r²SCAN run on SrAuAl2Ge [I4mm], pressure: 1.5 GPa finished: unit cell dimension a = 4.271 Å, lattice parameter c = 11.23 Å, ρ = 6.668 g/cm³, mean nearest-neighbor separation = 2.693 Å, minimum first-shell coordination distance d_min of Al = 2.533 Å, longest Al–X distance (X = first-shell neighbor) = 3.020 Å
PET-OMat-S (machine-learned potential) run on WAu7 [I4/mmm] finished: shear modulus (VRH average) = 26.83 GPa, Hill-averaged Young's modulus = 76.09 GPa, elastic tensor component C11 = 182.0 GPa, elastic tensor component C12 = 132.9 GPa, elastic tensor component C13 = 146.8 GPa, elastic tensor component C33 = 170.0 GPa
r2SCAN+D4 run on C9H3Cl2NO2S [C2/c] finished: calculated minimum vertical band gap = 2.876 eV
revTPSS run on ScAs [P63/mmc] finished: DOS near EF (about ±0.2 eV) = 0.173 states/eV per atom, Fermi velocity averaged over the Fermi surface = 4.940 10⁵ m/s
HSE06 run on LiZn2GaS4 [I-42m] finished: formation energy per atom = -1.04 eV atom⁻¹
rev-vdW-DF2 run on HCl3 [P21/m] (remark: doubtful) finished: lattice parameter b = 3.822 Å
AM05 run on CoNi5In2 [I4/mmm] finished: DOS near EF (about ±0.2 eV) = 1.125 states/eV per atom, spin polarisation of the electronic states near the Fermi level = -67.89 %, largest atomic spin magnetic moment = 1.350 μB
MACE-MPA-0 (machine-learned potential) run on Cu3P2 (tricopper diphosphide) [P42/nmc] finished: bulk modulus = 86 GPa
r²SCAN run on Ba4ZrAgO8 [Cmmm] finished: volume per atom = 16.5 Å³/atom
GLLB-SC run on NaAg3HfTe4 [P-43m], +2.4% uniaxial strain along [001], other dimensions held finished: orientationally averaged effective hole mass (harmonic average) = 0.555 m_e
WC run on MgCu2SnS4 [I-42m] finished: calculated minimum vertical band gap = 0.332 eV; vs lab value: band gap 1.6 eV
PBEsol run on Mg6MnO8 [Fm-3m], uniaxial strain ∥ [001]: +1%, transverse dimensions constant finished: largest atomic spin magnetic moment = 2.754 μB, E_MCA (positive: easy axis, negative: easy plane) = 0.000 meV atom⁻¹, magnetocrystalline anisotropy energy density (positive for an easy axis) = 0.001 MJ/m³, energy relative to the unstrained structure = 0.659 meV atom⁻¹, uniaxial stress (tension positive) = 2.595 GPa
HSE06 run on Sc3Pd2Sn4 [P-6] finished: formation energy per atom = -0.74 eV atom⁻¹
PBEsol run on Y2TiCu6 [P6/mmm] finished: volume per atom = 15.8 Å³/atom
HSE06 run on PtAuPb2 [P-3m1] finished: formation energy per atom = -0.20 eV atom⁻¹
PBEsol run on BaSiAs2O8 [C2/m] finished: formation energy per atom = -2.05 eV atom⁻¹
vdW-DF-C09 run on Y6Te2S [C2/m] finished: calculated VBM–CBM gap = 0.00 eV
PET-OMat-S (machine-learned potential) run on Fe3NiN4 [P-43m] finished: polycrystalline longitudinal sound velocity = 7.319 km s⁻¹, polycrystalline transverse sound velocity = 2.876 km s⁻¹, Debye temperature from elastic constants = 456.7 K
GW (G0W0@r2SCAN) run on Nb2MoO8 [Cmm2], ε_[010] = -2.4%, uniaxial finished: calculated minimum vertical band gap = 3.248 eV
r²SCAN run on In5As4Sb [R-3m] finished: unit cell dimension a = 4.050 Å, lattice parameter c = 50.77 Å, ρ = 6.877 g/cm³, mean nearest-neighbor separation = 2.839 Å
GFN1-xTB (tight binding) run on In4Al3N2As5 [R3m] finished: volume per atom = 21.4 Å³/atom
HSE06 run on CaAg [Pm-3m] finished: DOS near EF (about ±0.2 eV) = 0.675 states/eV per atom, Fermi velocity averaged over the Fermi surface = 6.834 10⁵ m/s, shear modulus (VRH average) = 14.91 GPa, Hill-averaged Young's modulus = 38.98 GPa, elastic tensor component C11 = 50.85 GPa, elastic tensor component C12 = 25.13 GPa
HSE06 run on Rh3NiAl4 [P4/mmm] finished: volume per atom = 12.8 Å³/atom
PET-MAD-S 1.6 (machine-learned potential) run on In6P3BiSb2 [P3m1] finished: formation energy per atom = -0.21 eV atom⁻¹
HSE06 run on Ag2AsOF5 [Imm2] (remark: doubtful: two programs disagree under PBEsol) finished: unit cell dimension a = 6.350 Å, lattice parameter c = 6.478 Å
PBEsol run on Mo7Co6 [R-3m] finished: volume per atom = 12.7 Å³/atom
PBEsol run on LaAgAuGa2 [P4/nmm] finished: formation energy per atom = -0.55 eV atom⁻¹
PET-OMat-S (machine-learned potential) run on AgAuAl [Amm2] finished: ω_max(Γ) of the simulation cell = 247.9 cm^-1, relative energy vs. Fmm2 ordering = 7.102 meV atom⁻¹
HSE06 run on ZrZn2Sb [I-4m2] finished: calculated VBM–CBM gap = 0.00 eV
rev-vdW-DF2 run on In2ZrSe3 [P21/m], (010)-plane biaxial strain: -2.4% finished: energy relative to the unstrained structure = 6.575 meV atom⁻¹, mean in-plane stress (negative in compression) = -1.658 GPa
r²SCAN run on PtAg3 [I4/mmm] finished: volume per atom = 16.6 Å³/atom
LDA run on SrH2F4 [Fddd] finished: orientationally averaged effective hole mass (harmonic average) = 4.633 m_e